| crystal | symmetry | case | theory | spread of the adsorption energy of H over BEEF-vdW's ensemble [eV] |
|---|---|---|---|---|
| Ir3PtSn4 | Pmna | (010) surface | the study of adsorption in BEEF-vdW (on RPBE's structures) | 0.09 |